Calculated properties

At the RPBE level, a single Zr adatom at a close-packed step of fcc Co(100) shows a distance to the nearest Co atom at the step's foot of 2.53 Å, a q_Bader at the step foot of 1.13 e and an absolute Hirshfeld spin magnetic moment at the base of the step of 0.78 μB.